Calculated properties

cesium sodium indium iodide (Cs₂NaInI₄) [#10]
functional: DFT (PBEsol)
E_form: -1.32 eV/atom

thallium arsenic selenide (Tl₃AsSe₃) [#160]
functional: DFT (PBEsol)
E_form: -0.26 eV/atom

europium cobalt germanide (EuCoGe₃) [#107]
functional: r2SCAN meta-GGA
E_form: -0.46 eV/atom

lithium bismuth tungsten oxide (LiBiW₂O₈) [#82]
functional: SCAN
remark: doubtful: it includes the strain energy of another functional's geometry
E_form: -2.11 eV/atom

LaCuSn3 [I4mm]
functional: DFT-LDA
remark: doubtful: it includes the strain energy of another functional's geometry
E_form: -0.37 eV/atom

intermetallic HfTiPd [#129]
functional: vdW-DF3-opt2
E_form: -0.49 eV/atom

Pb3 Se3 Sn1 Te1 [#160]
functional: mBEEF
E_form: -0.36 eV/atom

intermetallic Hf₂Ru [#164]
functional: MS1
E_form: -0.37 eV/atom

strontium tin selenide (SrSnSe₂) [#8]
functional: HSE06 hybrid DFT
E_form: -1.34 eV/atom

indium gallium aluminum nitride (InGaAl₂N₄) [#8]
functional: vdW-DF-C09
remark: doubtful: it includes the strain energy of another functional's geometry
E_form: -1.03 eV/atom

Mn3Ir [Pm-3m]
functional: DFT (PBEsol)
E_form: -0.09 eV/atom

Sc2Te [P63mc]
functional: r2SCAN meta-GGA
E_form: -0.70 eV/atom